Simulation summary

compound  space group  case  method  remark  result
ZnF₂(110) slab  -  reaction Zn(dmae)* + F* → Zn vacancy + ZnF(dmae)(g) (dmae = 2-dimethylaminoethoxide) at a top Zn atom (originally bonded to 5 F), 1.65 nm² supercell  ωB97M-V//r2SCAN+rVV10  not checked against measurements  ΔE_des of the etch product 4.78 eV
α-GaN  -  Mg dopant on a Ga site paired with a Mn dopant on a Ga site (Mg(Ga)–Mn(Ga)), charge 0, spin 3/2, about Cs symmetry, nucleus: Ga with 4 N at 1.94 to 1.98 Å, 3.18 Å from the atom with the most spin, mean of 2 alike  DD-PBE0 on HSE06 geometries  the isotropic part lacks core polarization  isotropic hf interaction constant a of ⁶⁹Ga 30.0 MHz; ⁶⁹Ga anisotropic hyperfine parameter b (A∥ = a + 2b) 1.94 MHz
Sb substituted for Si at the coincidence interface of tetragonal MoSi₂(110) and the Ti(0001) surface  -  interfacial solute density of one atom per 0.71 nm², 4:9 surface cells in coincidence at 0.1°, titanium layer strained by 2.8% and 2.5%  DFT (r2SCAN)  this method missed its lab check; an idealized interface, with no sites tried inside the Ti; a lower structure may exist; a lower, rearranged form isn't counted; the conductor would break within itself first  Rice-Wang change in cleavage work per impurity atom (negative when embrittling), impurity left on the Ti side of the cleaved interface -1.93 eV; change in the Griffith work of interfacial separation due to the solute (solute on the Ti fracture surface) -0.44 J/m2
amorphous SiO₂ surface model (OH coverage = 4.1 nm⁻²)  -  band of the O-H stretch of weakly hydrogen-bonded OH bonded to Si (2 modes per cell) at the reacting site before the step O-H* + O-HfBr3* → (O)2HfBr2* + HBr (earlier: HfBr4 binds at O-H and loses Br as HBr), 1.5 nm² surface cell  DFT (PBEsol)  not checked against measurements; one small patch, and a learned potential made the glass; rough, from few k-points  per-cell infrared absorption intensity summed over x and y in the surface plane 780 km/mol
gas-phase ligand exchange TiCpCl3 + SiH3N(CH3)2 → Ti(N(CH3)2)CpCl2 + SiH3Cl  -  -  transition-state theory with Eckart tunneling on r2SCAN-D4//ωB97X-D3(BJ)  not checked against measurements  log10 k_HPL at 100 °C (k in cm³/molecule/s) -26.6; log10 k_HPL at 200 °C (k in cm³/molecule/s) -24.6; log10 k_HPL at 300 °C (k in cm³/molecule/s) -23.3; log10 k_HPL at 400 °C (k in cm³/molecule/s) -22.4
Sn-decorated Σ7(321)/[1̄11] STGB in fcc-Rh  -  solute in place of Rh, solute density per area 1.23 nm⁻²  LAK + Landauer transport  the same calculation in r2SCAN missed its lab check on pure metals' clean boundaries; may not be converged  Δγ_GB (specific resistance change from the clean GB) 0.028 fΩ m²; specific resistance 0.522 fΩ m²; mean electron reflection probability 54.9 %; areal Landauer conductance 1.050 ×10¹⁵ S/m²
monoclinic O₂Zr  P2₁/c, no. 14  Ca dopant on a Zr site paired with a Nb dopant on a Zr site (Ca(Zr)–Nb(Zr)), q = -1  DFT (r2SCAN)  such values missed their lab check  initial-state O 1s core-level shift ΔE_B with respect to the perfect crystal for the atom at 4.2 Å from the defect centre -0.43 eV
reaction Ti(N(CH3)2)2(NH3)(Cp)* → Ti(N(CH3)2)(NH3)(Cp)* + N(CH3)2* on N/Ti-terminated TiN(100)  -  -  RPBE//rev-vdW-DF2  this method puts whole depositions too far uphill  reaction energy E_rxn, non-interacting separate adsorbates -0.36 eV
the gas-phase protolysis Ti(N(CH3)2)4 + (CH3)2NNH2 → Ti(CH3N(CH3)NH)(N(CH3)2)3 + HN(CH3)2  -  -  transition-state theory with Eckart tunneling on r2SCAN-D4//ωB97X-D3(BJ)  the same calculation in ωB97M-V missed its lab check on rates  log10 k_HPL at 100 °C (k in cm³/molecule/s) -20.8; log10 k_HPL at 200 °C (k in cm³/molecule/s) -20.0; log10 k_HPL at 300 °C (k in cm³/molecule/s) -19.4; log10 k_HPL at 400 °C (k in cm³/molecule/s) -18.9
clean (0001) surface of ruthenium  -  Si atom (bonded to 2 H and 2 N) of intact adsorbed SiH2(NEt2)2, adsorbed at an areal density of 0.63/nm²  r2SCAN on r2SCAN+rVV10 geometries  at best metastable, as a reacted form is lower; a charge-transfer final state, so the main line may lie higher  q_Bader(Si) with the core hole (hole charge included) 2.42 e; extra electrons in the adsorbate's Bader volumes with the core hole relative to the ground state (overestimate of charge transfer) 0.44
Bi₃SbTe₆  R3̄m, no. 166  C interstitial (Cᵢ), chemically ordered alloy  hybrid DFT (HSE06)  a lower state may be missing; spin-orbit coupling matters here, and is left out; this method missed its lab check  E(-2/+1) - E_VBM 0.25 eV; E_CBM - E(-2/+1) 0.47 eV
β-Si3N4(0001) with 6.0 NH2 and 6.0 NH per nm²  -  reaction Hf-N-H* + TiCl4 → Hf-N-TiCl3* + HCl (next cycle's ligand exchange; following N-H* + HfCl4 → N-HfCl3* + HCl and then N-HfCl3* + NH3 → N-HfCl2(NH2)* + HCl and then N-HfCl2(NH2)* + NH3 → N-HfCl(NH2)2* + HCl and then N-HfCl(NH2)2* + NH3 → N-Hf(NH2)3* + HCl; the grafted Hf is bonded to one N and two NH2 of the surface), 1.50 nm² cell  rev-vdW-DF2//r2SCAN+rVV10  r2SCAN+rVV10 missed its lab check on barriers; a higher saddle may lie on the way; a lower path may exist; the saddle covers only a later part of the step; the saddle may be that of another motion  activation energy from the start of the reaction path 0.95 eV; transition state energy with respect to the isolated reactants -1.02 eV; ΔE‡_overall, largest rise from any state to a subsequent one, desorption step included 1.26 eV
4H-CSi  -  Cl dopant on a C site paired with the O interstitial (Cl(C)–Oᵢ), 4H polytype, charge -1, on the C site with 4 Si at 1.89 Å, atom: Cl with 4 Si at 2.08 to 2.55 Å and 1 O at 2.31 Å, part of the defect  r2SCAN ΔSCF  such values missed their lab check, which had only other elements  Cl 2p BE shift referenced to the chlorine-on-carbon defect with charge +3 -3.54 eV; Cl 2p BE shift due to initial-state effects, relative to the Cl-on-C defect at q = +3 -3.59 eV; final-state relaxation contribution to the Cl 2p BE shift (reference: Cl on the C sublattice at charge +3) 0.05 eV
monoclinic Ga₂O₃  -  Be dopant on a Ga site paired with a Cl dopant on an O site (Be(Ga)–Cl(O)), charge +1, spin 1/2, on the Ga site with 4 O at a mean 1.84 Å and the O site with 3 Ga at a mean 1.91 Å, about C1 symmetry, nucleus: Ga with 4 O at 1.81 to 1.89 Å, 3.16 Å from the atom with the most spin  PBEsol on HSE06 geometries  the isotropic part lacks core polarization  isotropic hf interaction constant a of ⁶⁹Ga -33.3 MHz; ⁶⁹Ga anisotropic hyperfine parameter b (A∥ = a + 2b) 0.89 MHz
F at the Σ17 (410)[001] symmetric-tilt GB of fcc Cu  -  solute in place of Cu, solute density per area 1.26 nm⁻²  PBEsol + Landauer transport  the same calculation in r2SCAN missed its lab check on pure metals' clean boundaries; may not be converged  Δγ_GB (specific resistance change from the clean GB) 0.112 fΩ m²; specific resistance 0.240 fΩ m²; mean electron reflection probability 21.4 %; areal Landauer conductance 0.8940 ×10¹⁵ S/m²
elementary step SiHCl₃* → SiHCl₂* + Cl* on the Si termination of tetragonal WSi₂(112) at 6.4 nm⁻² Br precoverage  -  supercell area of 1.24 nm²  harmonic transition-state theory on r2SCAN+rVV10//rev-vdW-DF2  the same calculation in rev-vdW-DF2 missed its lab check on clean surfaces' barriers; the surface itself rearranges; the layer rearranges into a higher form than its reference, and a lower one may exist; the layer has a lower arrangement that the search missed; the barrier may be too high, as the path starts above the reactants' lowest state  log10 of the reverse rate constant in s⁻¹ at 300 °C, per site at unit coverages -4.2